First-principles data

PrGaO3 in R-3c / DFT-r2SCAN / crystal density: 7.38 g/cm3 / decomposition energy (negative if stable): 7 meV atom⁻¹; vs experiment: PrGaO3 (perovskite, Pnma): density = 7.399 g/cm³ (from unit-cell volume)
BaHo$_{2}$BeO$_{5}$ in P4/mbm, tetragonal / DFT-r2SCAN / crystal density: 8.29 g/cm3 / decomposition energy (negative if stable): 183 meV atom⁻¹
CoAl$_{3}$O$_{6}$ in P2, monoclinic / DFT-r2SCAN / crystal density: 4.61 g/cm3 / decomposition energy (negative if stable): 21 meV atom⁻¹ / cohesive energy of the solid: 6.05 eV/atom
B19 TiPt in Pmma / DFT-r2SCAN / crystal density: 13.07 g/cm3
TiSi$_{2}$O$_{6}$ in C2/c, monoclinic / r2SCAN+rVV10 / crystal density: 3.20 g/cm3 / decomposition energy (negative if stable): 22 meV atom⁻¹ / cohesive energy of the solid: 6.66 eV/atom
ZrTiSi in I4/mmm, tetragonal / r2SCAN+rVV10 / crystal density: 5.25 g/cm3 / cohesive energy of the solid: 6.07 eV/atom / total DOS at the Fermi energy: 0.503 per eV per atom
LaRuSn in P4/nmm, tetragonal / DFT-r2SCAN / crystal density: 7.84 g/cm3 / cohesive energy of the solid: 5.09 eV/atom / total DOS at the Fermi energy: 1.11 per eV per atom
hexagonal TiB$_{2}$ / DFT-r2SCAN / crystal density: 4.52 g/cm3 / cohesive energy of the solid: 6.80 eV/atom / total DOS at the Fermi energy: 0.124 per eV per atom; vs experiment: density = 4.5 g/cm³ (hexagonal, hP3), cohesive energy = 445 kcal/mol (derived from the formation enthalpy)
Mg$_{3}$Ga$_{2}$AlB$_{6}$ in P3m1, trigonal / DFT-r2SCAN / crystal density: 3.72 g/cm3 / decomposition energy (negative if stable): 51 meV atom⁻¹ / cohesive energy of the solid: 4.42 eV/atom / total DOS at the Fermi energy: 0.18 per eV per atom
La2NiGa3 in P6/mmm / DFT-r2SCAN / crystal density: 6.59 g/cm3 / decomposition energy (negative if stable): 73 meV atom⁻¹ / cohesive energy of the solid: 4.15 eV/atom / total DOS at the Fermi energy: 0.90 per eV per atom
Ca$_{26}$MgO$_{27}$ in Fm$\bar{3}$m, cubic / r2SCAN+rVV10 / crystal density: 3.41 g/cm3 / decomposition energy (negative if stable): 14 meV atom⁻¹ / cohesive energy of the solid: 5.78 eV/atom
rock-salt YSe / r2SCAN+rVV10 / crystal density: 5.90 g/cm3 / decomposition energy (negative if stable): -37 meV atom⁻¹ / cohesive energy of the solid: 5.56 eV/atom / total DOS at the Fermi energy: 0.49 per eV per atom
Ag$_{3}$SBr in R$\bar{3}$c, rhombohedral / DFT-r2SCAN / crystal density: 6.39 g/cm3 / decomposition energy (negative if stable): 36 meV atom⁻¹ / cohesive energy of the solid: 2.79 eV/atom
Ti$_{3}$Nb$_{7}$Ge$_{6}$ in P$\bar{6}$2m, hexagonal / DFT-r2SCAN / crystal density: 7.58 g/cm3 / decomposition energy (negative if stable): 61 meV atom⁻¹ / cohesive energy of the solid: 5.70 eV/atom / total DOS at the Fermi energy: 0.59 per eV per atom
BiSCl in Pnma, orthorhombic / r2SCAN+rVV10 / crystal density: 5.73 g/cm3 / decomposition energy (negative if stable): 21 meV atom⁻¹ / cohesive energy of the solid: 3.12 eV/atom; vs experiment: density = 6.04 g/cm³ (298 K, X-ray)
YAlGeO5 in Pbam / DFT-r2SCAN / crystal density: 5.27 g/cm3 / decomposition energy (negative if stable): -19 meV atom⁻¹ / cohesive energy of the solid: 6.24 eV/atom
Ga$_{2}$PTe in R3m, rhombohedral / r2SCAN+rVV10 / crystal density: 4.91 g/cm3 / decomposition energy (negative if stable): 57 meV atom⁻¹ / cohesive energy of the solid: 3.43 eV/atom
geikielite (MgTiO$_{3}$) / r2SCAN+rVV10 / crystal density: 3.93 g/cm3 / decomposition energy (negative if stable): -29 meV atom⁻¹ / cohesive energy of the solid: 6.35 eV/atom; vs experiment: density = 3.85 g/cm³ (hexagonal, 298 K)
β-As$_{2}$Te$_{3}$ in R$\bar{3}$m, rhombohedral / DFT-r2SCAN / crystal density: 5.99 g/cm3 / decomposition energy (negative if stable): 27 meV atom⁻¹ / cohesive energy of the solid: 2.48 eV/atom; vs experiment: As2Te3 (C2/m): cohesive energy = 2.64 eV per atom (heats of formation); As2Te3 (monoclinic, C2/m): density = 6.25 g/cm³
ThRh2Ge2 in I4/mmm / r2SCAN+rVV10 / crystal density: 10.80 g/cm3 / decomposition energy (negative if stable): 21 meV atom⁻¹ / cohesive energy of the solid: 6.17 eV/atom / total DOS at the Fermi energy: 0.62 per eV per atom
Pd5SnS in P4/mmm / DFT-PBEsol / crystal density: 10.44 g/cm3 / total DOS at the Fermi energy: 0.69 per eV per atom
Hf$_{2}$OsIr$_{2}$Pt$_{3}$ in C2/m, monoclinic / DFT-r2SCAN / crystal density: 20.14 g/cm3 / decomposition energy (negative if stable): 44 meV atom⁻¹ / cohesive energy of the solid: 7.40 eV/atom / total DOS at the Fermi energy: 0.56 per eV per atom
Na$_{2}$Ba$_{2}$UO$_{2}$S$_{4}$ in P$\bar{1}$, triclinic / DFT-r2SCAN / crystal density: 4.63 g/cm3 / decomposition energy (negative if stable): -31 meV atom⁻¹ / cohesive energy of the solid: 4.98 eV/atom
LaPt3 in Pm-3m / r2SCAN+rVV10 / crystal density: 16.31 g/cm3 / decomposition energy (negative if stable): 130 meV atom⁻¹ / cohesive energy of the solid: 6.52 eV/atom / total DOS at the Fermi energy: 0.58 per eV per atom
FeOCl-type ZrNBr / rev-vdW-DF2 / crystal density: 4.74 g/cm3 / decomposition energy (negative if stable): 44 meV atom⁻¹
Th2PtSnGe2 in Imm2, no spin / r2SCAN+rVV10 / crystal density: 10.85 g/cm3 / cohesive energy of the solid: 5.91 eV/atom / total DOS at the Fermi energy: 0.279 per eV per atom
UWO6 in P4 / r2SCAN+D4 / crystal density: 6.96 g/cm3
Y2TeS2 in C2/c / r2SCAN+rVV10 / crystal density: 4.36 g/cm3 / decomposition energy (negative if stable): 55 meV atom⁻¹ / cohesive energy of the solid: 5.59 eV/atom
half-Heusler HfRhSb / r2SCAN+rVV10 / crystal density: 10.99 g/cm3 / decomposition energy (negative if stable): -279 meV atom⁻¹ / cohesive energy of the solid: 6.15 eV/atom
EuCo$_{2}$Al$_{9}$ in P6/mmm, hexagonal / DFT-r2SCAN / crystal density: 4.14 g/cm3 / decomposition energy (negative if stable): -33 meV atom⁻¹ / cohesive energy of the solid: 4.07 eV/atom / total DOS at the Fermi energy: 0.16 per eV per atom
LiMgHf2Si2 in P-4m2 / DFT-PBE / crystal density: 7.10 g/cm3 / decomposition energy (negative if stable): 89 meV atom⁻¹ / cohesive energy of the solid: 4.65 eV/atom / total DOS at the Fermi energy: 0.36 per eV per atom
Ba$_{2}$InSbSe$_{5}$ in Cmc2$_{1}$, orthorhombic / r2SCAN+rVV10 / crystal density: 5.59 g/cm3 / decomposition energy (negative if stable): -11 meV atom⁻¹ / cohesive energy of the solid: 4.00 eV/atom; vs experiment: Ba2InSbSe5 (orthorhombic): density = 5.65 g/cm³ (153 K, calculated from X-ray cell)